Simulation summary

| formula | symmetry | theory | result |
|---|---|---|---|
| monoclinic AuAlTe₂ | Cc | r2SCAN+rVV10 | average electron effective mass 0.45 mₑ |
| orthorhombic dicalcium aluminate | Fmmm | DFT (r2SCAN) | elastic stiffness C11 249 GPa; elastic stiffness C12 76.0 GPa; elastic stiffness C13 119 GPa; elastic stiffness C22 198 GPa; elastic stiffness C23 131 GPa; elastic stiffness C33 246 GPa |
| orthorhombic rubidium germanium iodide | Pnma | r2SCAN + SOC | SOC-induced valence-band spin splitting 0.00 meV; spin-splitting parameter α of the valence band 0.00 eV Å; spin splitting ΔCB 0.00 meV; conduction band spin splitting parameter αc 0.00 eV Å |
| triclinic SrAl₂(SeO₃)₄ | P1̄ | r2SCAN shifted to the HSE06 gap | direct-transition absorption onset at α = 1 × 10⁴ cm⁻¹ 5.75 eV; calculated absorption onset relative to the band gap 0.09 eV; direct-transition absorption onset at α = 10 × 10⁴ cm⁻¹ 5.90 eV; coefficient of direct absorption for 589 nm light 0.00 per μm; η_max of an ideal 0.5 μm thick solar cell (direct transitions only) 0.0 % |
| monoclinic ZrV₂Pd₈ | C2/m | DFT (r2SCAN) | net magnetic moment μ 0.0 μB per atom |
| Pd3Ge2 | Cmcm | DFT (r2SCAN) | reflectivity (450 nm) 52 %; reflectivity (550 nm) 57 %; reflectivity (633 nm) 58 %; reflectivity (650 nm) 59 % |
| orthorhombic LaNdZr₂O₇ | Imma | DFT (r2SCAN) | average Bader volume per La atom 18.1 Å^3; average Bader volume per Nd atom 16.6 Å^3; average Bader volume per Zr atom 10.1 Å^3; average Bader volume per O atom 14.4 Å^3 |
| monoclinic Cs₂K₂Au₂O | C2/m | DFT (r2SCAN) | b-axis hole effective mass 2.5 mₑ; effective mass of holes in the c direction 13 mₑ |